DFT results

We ran r2SCAN on RbK₄AuP₂ (rubidium potassium gold phosphide) (R3̄m) and found that its mean electron mass is 0.29 m_e.

When NaAlSTe (I2₁2₁2₁) is calculated with TASK, the mean electron mass is 0.43 m_e.

We ran HLE16 on Ca3Mg3N4 (C2) and found that its mean electron mass is 0.27 m_e.

We ran BEEF-vdW on BeInAlSe₄ (beryllium indium aluminum selenide) (I4̄) and found that its mean electron mass is 0.18 m_e.

When NaMgBN₂ (I4̄m2) is calculated with r2SCAN, the mean electron mass is 0.45 m_e.

We ran r2SCAN on Cd₂Hg₂SSe₃ (Pm) (remark: doubtful: the gap is so narrow that the bands may be inverted) and found that its mean electron mass is 0.04 m_e.

We ran N12 on Cs₂MgZnAg₂Se₄ (C222) and found that its mean electron mass is 0.27 m_e.

We ran WC on Cd₂PbS₂Te (Imm2) and found that its mean electron mass is 0.40 m_e.

When Mg₃Cd₂ZnS₆ (magnesium cadmium zinc sulfide) (P3m1) is calculated with r2SCAN, the mean electron mass is 0.25 m_e.

When ScInNb₂O₈ (scandium indium niobium oxide) (P2) is calculated with mBJ (remark: doubtful), the mean electron mass is 2.56 m_e.

When Fr2RbBiH2F4 (I4/mmm) is calculated with r2SCAN, the mean electron mass is 0.83 m_e.

When K₂YO₆Cl (Fm3̄m) is calculated with PBEsol, the mean electron mass is 0.61 m_e.

When Al₃PAs₂ (I4̄m2) is calculated with mBJ (remark: doubtful), the mean electron mass is 0.37 m_e.

We ran r2SCAN on Sc₂ZnGeO₆ (R3̄) and found that its mean electron mass is 0.62 m_e.

When MgZnZrTiN₄ (P2/m) is calculated with PBEsol, the mean electron mass is 0.49 m_e.

When Ca₆TiO₈ (calcium titanium oxide) (Fm3̄m) is calculated with SCAN, the mean electron mass is 1.53 m_e.